Within binary-encounter-Bethe (BEB) theory on G0W0 levels//ωB97X-D3(BJ), gaseous VO2(OH) (name: hydroxodioxovanadium) (remark: not checked against measurements) is found to have a peak total electron-impact ionization cross section of 8.59 Å² and an electron energy at the peak of the ionization cross section of 97 eV.
gaseous AsH2(OH) (name: hydroxyarsine) was studied in binary-encounter-Bethe (BEB) theory on G0W0 levels//ωB97X-D3(BJ) (remark: this method missed its lab check), where its peak total electron-impact ionization cross section equals 6.67 Å².
Within binary-encounter-Bethe (BEB) theory on G0W0 levels//ωB97X-D3(BJ), gaseous ZnH(NMe2) (name: (dimethylamido)hydridozinc) (remark: this method missed its lab check) is found to have a peak total electron-impact ionization cross section of 11.9 Å².
Within binary-encounter-Bethe (BEB) theory on Hartree-Fock orbitals with an ωB97M-V threshold, gaseous BMe2(OSiH3) (name: dimethyl(siloxy)borane) (remark: this method missed its lab check) is found to have a peak total electron-impact ionization cross section of 12.7 Å².
gaseous Mo(CO)5(NMe3) (name: pentacarbonyl(trimethylamine)molybdenum) was studied in binary-encounter-Bethe (BEB) theory on Hartree-Fock orbitals with an ωB97M-V threshold (remark: not checked against measurements), where its peak total electron-impact ionization cross section equals 28.3 Å² and its electron energy at the peak of the ionization cross section equals 86 eV.
gaseous TaO(NH2) (name: amidooxotantalum) was studied in binary-encounter-Bethe (BEB) theory on G0W0 levels//ωB97X-D3(BJ) (remark: not checked against measurements; spin-contaminated), where its peak total electron-impact ionization cross section equals 10.1 Å² and its electron energy at the peak of the ionization cross section equals 70 eV.
Within binary-encounter-Bethe (BEB) theory on G0W0 levels//ωB97X-D3(BJ), gaseous TiF4(AsH3) (name: (arsine)tetrafluorotitanium) (remark: not checked against measurements) is found to have a peak total electron-impact ionization cross section of 12.4 Å² and an electron energy at the peak of the ionization cross section of 96 eV.
gaseous SiHBr3 (name: tribromosilane) was studied in binary-encounter-Bethe (BEB) theory on Hartree-Fock orbitals with an ωB97M-V threshold (remark: this method missed its lab check), where its peak total electron-impact ionization cross section equals 14.4 Å².
Within binary-encounter-Bethe (BEB) theory on Hartree-Fock orbitals with an ωB97M-V threshold, gaseous SiBr(NMe2)2 (name: bromobis(dimethylamido)silicon) (remark: this method missed its lab check) is found to have a peak total electron-impact ionization cross section of 22.1 Å².
gaseous HfF4(NCMe) (name: (acetonitrile)tetrafluorohafnium) was studied in binary-encounter-Bethe (BEB) theory on G0W0 levels//ωB97X-D3(BJ) (remark: not checked against measurements), where its peak total electron-impact ionization cross section equals 14.4 Å² and its electron energy at the peak of the ionization cross section equals 102 eV.
gaseous BBrI (name: bromoiodoboron) was studied in binary-encounter-Bethe (BEB) theory on Hartree-Fock orbitals with an ωB97M-V threshold (remark: this method missed its lab check), where its peak total electron-impact ionization cross section equals 10.9 Å².
gaseous InHBr (name: bromohydridoindium) was studied in binary-encounter-Bethe (BEB) theory on Hartree-Fock orbitals with an ωB97M-V threshold (remark: this method missed its lab check), where its peak total electron-impact ionization cross section equals 8.79 Å².